DFT results

Crystal & Space group & measured & Theory & Remark & net magnetic moment μ [μ_B/atom] \\
\hline
β-CaB₂H₈ & P4₂/m, #84 & - & r2SCAN+rVV10 & - & 0.0 \\
Mn₂BeCs₂Te₄ & P4₂/mcm, #132 & - & r2SCAN+rVV10 & - & 0.0 \\
MnLa₂As₂S & Pmmn, #59 & - & r²SCAN & - & 0.0 \\
Mn₄La₂Ba₂O₁₁ & Pmmm, #47 & - & r2SCAN+U & - & 0.0 \\
PbNi₃KS₂ & R-3m, #166 & - & r2SCAN+rVV10 & the magnetic order is undecided & 0.1 \\
FeHfP & Pnma, #62 & - & r²SCAN & - & 0.0 \\
ZrPrAs & I4/mmm, #139 & - & r2SCAN+rVV10 & 4f moments left out; the magnetic order is undecided & 0.1 \\
MoLiF₄ & P2/m, #10 & - & r2SCAN+U & - & 0.0 \\
Zr2Nb7Se & P4/mmm & - & r2SCAN+rVV10 & - & 0.0 \\
HoCu4Pb & F-43m & - & r²SCAN & 4f moments left out & 0.0 \\
Be₂Zr & Fd-3m, #227 & - & GGA-PBE & - & 0.0 \\
AlCoMnV & P4₂/mmc, #131 & - & r²SCAN & the magnetic order is undecided & 0.1 \\
TcHgF₆ & P4/m, #83 & - & r²SCAN & - & 0.0 \\
VNi6Be & P4/mmm & - & r²SCAN & - & 0.1 \\
BiTaS3 & Pma2 & - & r2SCAN+rVV10 & - & 0.0 \\
YFeCoSi2 & P4/nmm & - & r²SCAN & the magnetic order is undecided & 0.0 \\
BiSF & R-3m & - & r2SCAN+D4 & - & 0.0 \\
CsAsF4 & P-421m & - & r²SCAN & - & 0.0 \\
Pd₃Sr₂Si & R-3m, #166 & - & r²SCAN & - & 0.0 \\
Ac2PtPb & Fm-3m & - & r²SCAN & - & 0.0 \\
Cs2AgNiF6 & Pmc21 & - & r2SCAN+U & - & 0.0 \\
CuCr2S4 & Pnnm & CuCr2S4 (normal spinel, Fd-3m): saturation moment per atom 0.654 μB & GGA-PBE & - & 0.0 \\
La2MgCu2 & P4/mbm & - & GGA-PBE & - & 0.0 \\
NaCaAl4 & R3m & - & r²SCAN & - & 0.0 \\
Hg₃CuZr₄ & I4/mmm, #139 & - & GGA-PBE & - & 0.0 \\
L21 InCu₂Lu & - & - & r²SCAN & - & 0.0 \\
Al₂MnO₄ & Imma, #74 & - & r2SCAN+U+rVV10 & - & 0.0 \\
Al₂MgH₈ & P1, #1 & - & r2SCAN+rVV10 & - & 0.0 \\
Ti3SeBr7 & P3m1 & - & r2SCAN+rVV10 & - & 0.3 \\
SnFr₄Te₂Se & Cm, #8 & - & r2SCAN+rVV10 & - & 0.0 \\
PoSeS & P3m1, #156 & - & r2SCAN+rVV10 & - & 0.0 \\
CdAg & Immm, #71 & - & r²SCAN & - & 0.0 \\